Calculated properties

- second transition state in the aqueous cleavage of the In-As bond of In(OH)2(H2O)-AsH2 (a cluster model of InAs) by acid hydrolysis with H3O⁺, 3 further explicit waters, etchant at 1 mol/L, hydrolysis; at this point: In-As breaks: B3LYP-D4/C-PCM d(In–As) for the bond to the leaving group 3.515 Å, imag. freq. (abs. value) 77 cm^-1
- third transition state in the aqueous oxidation of the In-As bond of In(OH)2(H2O)-AsH2 (a cluster model of InAs) by H2O2, 3 further explicit waters, etchant at 1 mol/L, multistep oxidation; at this point: In-As breaks: B3LYP-D4/C-PCM d(In–As) for the bond to the leaving group 3.592 Å, imag. freq. (abs. value) 42 cm^-1
- first reaction intermediate formed when HF breaks the In-As bond of InCl2(H2O)-AsH2 (a model cluster for InAs) in water, 3 further explicit waters, etchant at 1 mol/L, a path on which the metal first binds the new group; at this point: with the bond whole and a new group other than water on the metal: B3LYP-D4/C-PCM d(In–As) for the bond to the leaving group 2.591 Å, length of the new In-F bond 2.125 Å, new bond–leaving group bond angle 113 °
- first TS of the aqueous InCl2(H2O)-AsH2 + H3PO4 reaction (In-As bond breaking, cluster model of InAs), 3 further explicit waters, etchant at 1 mol/L, a path on which the metal first binds the new group; at this point: In-O forms: B3LYP-D4/C-PCM d(In–As) for the bond to the leaving group 2.593 Å, imag. freq. (abs. value) 66 cm^-1, bond-forming In–O distance 2.714 Å, forming bond–leaving group bond angle 94 °